Computed values

1. cadmium diiodide (CdI₂) (space group P-3m1), Cl incorporated on the I sublattice (Cl_I) (site 2 of 5), 1 in 30: HISS computed widest band gap in the vicinity of the Fermi level 3.587 eV, computed occupied-unoccupied gap 3.587 eV; vs observed: undoped CdI2 (phase not stated): band gap 3.1 eV (bulk)
2. Pd₂AgSb (110) (space group Fm-3m), 4.6 Å film: PBEsol mean density of states in a window of roughly ±0.2 eV centred on EF 0.492 states/eV per atom
3. BaSnS₃ (001) (space group Pnma), 7.3 Å film: HSE06 EA 3.19 eV
4. Rb₂ZrCl₂I₄ (space group C2/m), Hf incorporated on the Zr sublattice (Hf_Zr), 1 in 4: SG4 (remark: doubtful: it includes the strain energy of another functional's geometry) ΔE_sub -0.01 eV
5. Mg₃Sc₄Hf (space group P4/mmm): HSE06 (remark: doubtful: it includes the strain energy of another functional's geometry) formation enthalpy -0.03 eV atom⁻¹
6. Ta₂WMoS₈ (space group P-6m2): rev-vdW-DF2 mean density of states in a window of roughly ±0.4 eV centred on EF 0.343 states/eV per atom, G_VRH 34.19 GPa, isotropic Young's modulus in the Voigt–Reuss–Hill (VRH) scheme 85.57 GPa, c11 210.2 GPa, c12 62.43 GPa, c13 8.12 GPa
7. Co2NiCu3 (space group P3m1), (11-20) surface, 3.7 Å film: HSE06 mean density of states in a window of roughly ±0.2 eV centred on EF 0.228 states/eV per atom, spin polarisation in the vicinity of the Fermi level -5.63 %, largest local magnetic moment (spin contribution) 2.185 μ_B
8. Ca₄Pt₃Ag (10-10) (space group R-3m), 7.1 Å film: HSE06 (remark: doubtful: it includes the strain energy of another functional's geometry) surface energy 0.84 J/m²
9. La₆As₂P₃Se (space group P-1), neutral H interstitial defect (Hᵢ), 36-atom cell, from the pure elements: PET-OMat-S (machine-learned potential) defect formation energy 0.22 eV
10. HfTaNbWC₄ (space group Cm): HSE06 volume per atom 11.1 Å³ per atom
11. SmRhO3 (space group Pnma), (100) surface, 8.6 Å film: PBEsol surface energy 1.40 J/m²
12. MoNiCu₂ (110) (space group P4mm), 5.5 Å film: HSE06 computed E_gap 0.00 eV